Q: What does rev-vdW-DF2//r²SCAN+rVV10 give for the reaction Cl* + PH2(tBu) → H* + PH(tBu)Cl (PH2(tBu) = (tert-butyl)phosphine) on Si<sub>0.5</sub>Ge<sub>0.5</sub>(100)-(2×1):Cl (1 Cl per dimer atom) (1.22 nm² supercell) (remark: r2SCAN+rVV10 missed its lab check on barriers; a lower path may exist; one random arrangement of the alloy)?
A: The saddle-point energy relative to the isolated reactants is 1.64 eV.

Task: estimate the transition-state theory on optB88-vdW//r²SCAN+rVV10 result for the reaction O-[C3H9Si]* + ZrCp(NMe2)3 → O-Zr(C5H5)(NMe2)2* + [C3H9Si]NMe2 (ZrCp(NMe2)3 = (cyclopentadienyl)tris(dimethylamido)zirconium) at a full inhibitor layer of (dimethylamino)trimethylsilane (bound by SiMe3(NMe2) + H* → SiC3H9* + C2H7N; 2.5 per nm²), less one molecule per cell, on OH-terminated amorphous HfO<sub>2</sub> (6.7 OH nm⁻²) (1.19 nm² supercell, gas pressure 10 Pa) (remark: not checked against measurements; from a constrained structure, not a true saddle; one patch of a glass that a learned potential made; with estimated vibrations).
Answer: log10(r<sub>net</sub> / s⁻¹) per site at 150 °C, competing reactions neglected -13.6, log10(r<sub>net</sub> / s⁻¹) per site at 250 °C, competing reactions neglected -11.3 and log10(r<sub>net</sub> / s⁻¹) per site at 350 °C, competing reactions neglected -10.5

Task: estimate the r²SCAN+rVV10 result for the reaction RuCpEt(CO)2 → C9H9O2Ru* + H* (by C-H scission, with the H going to the surface's N; RuCpEt(CO)2 = dicarbonyl(cyclopentadienyl)(ethyl)ruthenium) on bare TiN(100) (1.16 nm² cell) (remark: not checked against measurements).
Answer: reaction energy with the products still adsorbed, referenced to the separated reactants -0.49 eV

Task: estimate the transition-state theory on r²SCAN+rVV10 result for the reaction C4H9S* + H2 → Et2S + H* at a full inhibitor layer of diethyl sulfide (bound by Et2S → C4H9S* + ½ H2; 2.7 per nm²) on bare Cu(111) slab (1.48 nm² supercell, gas pressure 10 Pa) (remark: this method missed its lab check on layers' densities and losses).
Answer: log10 of the reverse rate constant in s⁻¹ at 250 °C 1.2 and log10 of the reactive sticking probability at 250 °C -6.2

Q: What does transition-state theory on r²SCAN+rVV10 give for tricarbonyl(trimethylenemethane)ruthenium adsorbed on a full inhibitor layer of aniline (bound by aniline → C6H6N* + ½ H2; 3.5 per nm²) on W(110), with half a layer of O in threefold hollows (2×1) (1.70 nm² cell, gas at 10 Pa) (remark: not checked against measurements; with estimated vibrations)?
A: The log10(θ) at adsorption-desorption equilibrium for the intact molecule, 250 °C, reactions ignored is -10.0.

Q: What does transition-state theory on optB88-vdW//r²SCAN+rVV10 give for Co(CO)3(NO) adsorbed on a full inhibitor layer of (dimethylamino)trimethylsilane (bound by SiMe3(NMe2) + H* → SiC3H9* + C2H7N; 2.8 per nm²) on OH-terminated amorphous SiO<sub>2</sub> (4.1 OH nm⁻²) (1.45 nm² supercell) (remark: not checked against measurements; one patch of a glass that a learned potential made; the slab has a lower form; with estimated vibrations)?
A: The log10 of the molecular desorption rate constant in s⁻¹ at 150 °C is 10.5, the log10 of the molecular desorption rate constant in s⁻¹ at 250 °C is 11.7 and the log10 of the molecular desorption rate constant in s⁻¹ at 350 °C is 12.5.

Q: What does transition-state theory on optB88-vdW//r²SCAN+rVV10 give for the reaction HfCpCl3 → C5H4Cl3Hf* + H* (by C-H scission, on the surface's metal atoms; HfCpCl3 = trichloro(cyclopentadienyl)hafnium) on bare cubic TaN(100), distorted (1.54 nm² cell, gas at 10 Pa) (remark: r2SCAN+rVV10 missed its lab check on sticking probabilities; its electronic state is in doubt; the ideal slab's distortion is peculiar to this cell; with estimated vibrations)?
A: The Arrhenius activation energy of the reaction from the adsorbed state at 250 °C is 1.02 eV and the log10 of the rate constant from the adsorbed state in s⁻¹ at 250 °C is 2.7.

Task: estimate the transition-state theory on rev-vdW-DF2//r²SCAN+rVV10 result for the reaction Hf(NMe2)4 → C8H23HfN4* + H* (by C-H scission; Hf(NMe2)4 = tetrakis(dimethylamido)hafnium) at a full inhibitor layer of butanethiol (bound by BuSH → C4H9S* + H*; 3.6 per nm²) on bare CoSi2(111), ending in a Si-Co-Si trilayer (1.10 nm² cell, gas at 10 Pa) (remark: not checked against measurements; from a constrained structure, not a true saddle; with estimated vibrations).
Answer: Arrhenius activation energy of the reaction from the adsorbed state at 250 °C 2.04 eV, log10 of the rate constant from the adsorbed state in s⁻¹ at 250 °C -13.2 and log10 of the reactive sticking probability at 250 °C -26.3

Task: estimate the r²SCAN+rVV10 result for tricarbonyl(trimethylenemethane)ruthenium adsorbed on a full inhibitor layer of 1,3-diisopropylimidazol-2-ylidene (bound by IiPr → C9H15N2* + ½ H2; 1.9 per nm²), less one molecule per cell, on bare Ru(0001) (1.57 nm² cell) (remark: not checked against measurements).
Answer: molecular adsorption energy (negative if bound) -3.98 eV

Task: estimate the transition-state theory on rev-vdW-DF2//r²SCAN+rVV10 result for the reaction Ru(cymene)(chd) → Ru(chd)* + cymene* (Ru(cymene)(chd) = (1,3-cyclohexadiene)(p-cymene)ruthenium) on bare Pt(111) slab (1.07 nm² supercell, gas pressure 10 Pa) (remark: this method missed its lab check on sticking probabilities; crowded by its periodic images; from a constrained structure, not a true saddle; its electronic state is in doubt; the adsorbed molecule has a nearly broken bond; the product can fall back, so it assumes a further step that takes 1 s; with estimated vibrations).
Answer: log10(r<sub>net</sub> / s⁻¹) per site at 150 °C, competing reactions neglected 2.1, log10(r<sub>net</sub> / s⁻¹) per site at 250 °C, competing reactions neglected 1.8, log10(r<sub>net</sub> / s⁻¹) per site at 350 °C, competing reactions neglected 1.6 and log10(r<sub>net</sub> / s⁻¹) per site at 450 °C, competing reactions neglected 1.5

Q: What does r²SCAN+rVV10 give for the reaction Ru(tmm)(CO)3 → C7H5O3Ru* + H* (by C-H scission, and then H2O leaves to the gas; Ru(tmm)(CO)3 = tricarbonyl(trimethylenemethane)ruthenium) at a full inhibitor layer of aniline (bound by aniline + OH* → C6H6N* + H2O; 3.6 per nm²), less one molecule per cell, on wurtzite CoO(0001) with 5.7 bridging OH per nm² (a model of native cobalt oxide) (1.40 nm² supercell) (remark: an unconfirmed saddle)?
A: The reacting H-O distance at the transition state is 1.13 angstrom, the reacting C-Co distance at the transition state is 2.10 angstrom, the reacting C-H distance at the transition state is 1.58 angstrom and the reacting O-Co distance at the transition state is 2.73 angstrom.

Task: estimate the transition-state theory on r²SCAN+rVV10 result for tricarbonyl(trimethylenemethane)ruthenium adsorbed on a full inhibitor layer of aniline (bound by aniline → aniline*; 1.3 per nm²) on bare Ir(111) slab (1.59 nm² supercell) (remark: not checked against measurements; with estimated vibrations).
Answer: E<sub>a</sub>(molecular desorption, 250 °C) in the Arrhenius rate law 1.05 eV, base-10 logarithm of the Arrhenius A factor for non-dissociative desorption in s⁻¹ at 250 °C 18.9, log10 of the molecular desorption rate constant in s⁻¹ at 150 °C 6.3, log10 of the molecular desorption rate constant in s⁻¹ at 250 °C 8.7 and log10 of the molecular desorption rate constant in s⁻¹ at 350 °C 10.3

Q: What does transition-state theory on rev-vdW-DF2//r²SCAN+rVV10 give for the reaction Ru(PhEt)(Et-chd) → Ru(Et-chd)* + PhEt* (Ru(PhEt)(Et-chd) = (1-ethyl-1,4-cyclohexadiene)(ethylbenzene)ruthenium) on bare Co(0001) slab (1.47 nm² supercell, gas pressure 10 Pa) (remark: this method missed its lab check on sticking probabilities; from a constrained structure, not a true saddle; the adsorbed molecule has a nearly broken bond; with estimated vibrations)?
A: The Arrhenius activation energy of the reaction from the adsorbed state at 250 °C is 0.44 eV and the log10 of the rate constant from the adsorbed state in s⁻¹ at 250 °C is 10.5.

Task: estimate the transition-state theory on rev-vdW-DF2//r²SCAN+rVV10 result for the reaction [C6H5O3P]H* + MoCl5 → [C6H5O3P]MoCl4* + HCl at a full inhibitor layer of phenylphosphonic acid (bound by PhPO3H2 + OH* → PC6H6O3* + H2O; 3.6 per nm²) on OH-terminated amorphous Al<sub>2</sub>O<sub>3</sub> (7.2 OH nm⁻²) (1.11 nm² supercell, gas pressure 10 Pa) (remark: not checked against measurements; a chelated product may be lower; one patch of a glass that a learned potential made; the slab has a lower form; with estimated vibrations).
Answer: log10(r<sub>net</sub> / s⁻¹) per site at 250 °C, competing reactions neglected -15.7, log10(r<sub>net</sub> / s⁻¹) per site at 400 °C, competing reactions neglected -12.7 and log10(r<sub>net</sub> / s⁻¹) per site at 550 °C, competing reactions neglected -10.8

Q: What does transition-state theory on r²SCAN+rVV10 give for the reaction O-[C3H9Si]* + Ru(EtCp)2 → O-Ru(EtCp)* + [C3H9Si]EtCp (Ru(EtCp)2 = bis(ethylcyclopentadienyl)ruthenium) at a full inhibitor layer of (dimethylamino)trimethylsilane (bound by SiMe3(NMe2) + H* → SiC3H9* + C2H7N; 2.8 per nm²) on hydroxylated wurtzite ZnO(0001), with 5.6 bridging OH per nm² (1.44 nm² cell, gas at 10 Pa) (remark: not checked against measurements; from a constrained structure, not a true saddle; the polar slab has an unscreened field; with estimated vibrations)?
A: The log10(A / s⁻¹) for the reaction from the adsorbed state at 250 °C is 13.6 and the log10 of the rate constant from the adsorbed state in s⁻¹ at 250 °C is -43.2.

Task: estimate the r²SCAN+rVV10 result for the reaction HfCl4 → HfCl3* + Cl* at a full inhibitor layer of butanethiol (bound by BuSH → C4H9S* + ½ H2; 6.5 per nm²) on bare NiAl(110) (0.92 nm² cell) (remark: not checked against measurements; an inhibitor lifts off the surface, over an unknown barrier; from a constrained structure, not a true saddle; includes a rearrangement of the surface; its electronic state is in doubt; the inhibitors move aside, over an unknown barrier).
Answer: saddle-point energy relative to the isolated reactants 2.77 eV, surface reaction barrier starting from the adsorbed state 3.10 eV and shift of the transition-state energy by the inhibitor, inhibited less uninhibited surface, each at its best site 3.94 eV